GaN (wurtzite), Si content 12.5% of cation sites, compensating cation vacancies 4.17% of cation sites, stress-free, single Ga40Si6N48 special quasirandom structure, collective polarization reversal through the hexagonal-BN-like intermediate by HSE06 on r2SCAN+rVV10 geometries (remark: not checked against measurements) → switching barrier Eb 434.2 meV per formula unit
amorphous HfO2 with 6.7 F per nm², reaction Hf* + F* + SiH4(g) → HfH* + SiH3F(g) at a top Hf atom (originally bonded to 5 F and 1 O), 1.19 nm² cell by r2SCAN+rVV10 (remark: not checked against measurements; one patch of a glass that a learned potential made; the surface is metastable, as it has a lower form) → ΔE_uptake of the ligand 1.00 eV
the gas-phase dissociative electron attachment e⁻ + Mo(EtCp)(NO) → Mo(EtCp) + NO⁻ by ωB97M-V//ωB97X-D3(BJ) (remark: not checked against measurements; a ground state's spin is unsure) → thermochemical threshold at 0 K 3.14 eV
amorphous InGaZnO4 (cooled at 3 K/ps), O atom (bonded to 2 In and 2 Zn at 1.86 to 2.22 Å), defect-free, quenched sample 2 by HSE06 on r2SCAN geometries (remark: such values missed their lab check; a learned potential made the glass) → ¹⁷O quadrupolar coupling constant C_Q -2.49 MHz
pristine Ru(0001), reaction Ru(EtCp)2 → C14H17Ru* + H* (by C-H scission; Ru(EtCp)2 = bis(ethylcyclopentadienyl)ruthenium) at a full inhibitor layer of HCOOH (bound by HCOOH → CHO2* + ½ H2; 7.6 per nm²), less one molecule per cell,, slab cell with a surface area of 1.57 nm² by r2SCAN+rVV10 (remark: an unconfirmed saddle) → reacting C-H distance at the transition state 1.82 Å, reacting H-Ru distance at the transition state 1.65 Å, reacting C-Ru distance at the transition state 2.23 Å
bare Mo(110) surface, Cl atom (bonded to 3 Mo of the surface; one of 3 alike) of the adsorbed product of the step TiCl2* → TiCl* + Cl* (earlier: TiCl4 dissociates at its bond to Cl, then the fragment gives Cl to the face), surface concentration Γ = 0.89 nm⁻² by r2SCAN ΔSCF on r2SCAN+rVV10 geometries (remark: its lab check passed, but had no case like this; the product may have lower forms) → Cl 2p3/2 core-level binding energy relative to EF (calibrated against one experimental peak) 199.35 eV
amorphous 3:1:2 indium-gallium-zinc oxide, O atom (bonded to 1 In, 1 Ga and 2 Zn; 3.38 Å from the defect) at interstitial H (charge -1; as a hydroxyl; nearest metals In at 2.4 Å, In at 2.5 Å, Ga at 2.6 Å, Zn at 2.7 Å and Zn at 2.8 Å) by DFT (r2SCAN) (remark: not checked against measurements; a learned potential made the glass; metals trap two of the electrons, and in HSE06 such forms are almost never as stable as charge +1; without the cell's charged background, about 0.2 eV higher per unit of positive charge; with the core hole its sign may differ) → initial-state O 1s core-level binding energy shift relative to the O average in the defect-free film 0.31 eV, change in the atom's initial-state O 1s binding energy on introducing the defect -0.12 eV
gas-phase ion-pair formation e⁻ + Te(iPr) → Te⁻ + iPr⁺ + e⁻ by r2SCAN-D4//ωB97X-D3(BJ) (remark: not checked against measurements; a structure keeps a stray imaginary mode) → thermochemical threshold at 0 K 7.40 eV
the gas-phase dissociative electron attachment e⁻ + Mn(OH)2 → Mn(OH)⁻ + OH by r2SCAN-D4//ωB97X-D3(BJ) (remark: not checked against measurements) → thermochemical threshold at 0 K 3.53 eV
hydrogen-terminated silicon (111) surface (one H per topmost atom) after replacing 5.2 hydrogen atoms per square nanometer with chlorine, recoil ejection of SiCl from the surface, entire SiCl fragment knocked perpendicularly away from the surface, initially held by 3 Si–Si bonds with its Si atom 2.07 Å lower than the highest atom, lateral cell area 1.15 nm², 0 K by HSE06 on r2SCAN geometries (remark: the same calculation in r2SCAN missed its lab check on differences between elements' cohesive energies) → single-point removal energy of neutral SiCl with no geometry optimization 6.31 eV
wurtzite GaN (space group P63mc), Pt interstitial defect, energetically preferred configuration in each charge state by hybrid DFT (HSE06) (remark: not checked against measurements) → trap level Et − Ev (2+/+) 0.77 eV, rate of change with pressure of ET − EV for the (+2/+1) level 0 meV/GPa, d(EC − ET)/dp, +2/+1 level 38 meV/GPa
amorphous Si3N4 with 4.3×10¹⁴ cm⁻² NH2 and 4.3×10¹⁴ cm⁻² NH, MoCl5 adsorbed on a full inhibitor layer of acetylacetone (enol) (bound by Hacac + NH2* → C5H7O2* + NH3; 3.4 per nm²), less one molecule per cell,, slab cell with a surface area of 1.16 nm² by r2SCAN+rVV10 (remark: one patch of a glass that a learned potential made; the slab has a lower form) → closest approach of the molecule's Mo to any inhibitor O atom 2.02 Å, elevation of the precursor's Mo above the highest non-hydrogen atom of the undisturbed layer 1.2 Å, q_Bader of the adsorbed molecule -0.25 e